DFT results

With PBE+D4, we obtain for InAlSb2 in I-42d (under biaxial strain of +3% in the (001) plane) a volume of 33 Å³ per atom. With DFT-PBE, we obtain for Au3Ag2In2Sn3 in C2/m a volume of 24 Å³ per atom. With PET-MAD-S 1.6 (machine-learned potential), we obtain for Nb2CN in C2/m (ε_[100] = +1.5%, uniaxial) a volume of 11 Å³ per atom. Calculations on Sn2P in I41/amd with PET-MAD-S 1.6 (machine-learned potential) yield a volume of 24 Å³ per atom.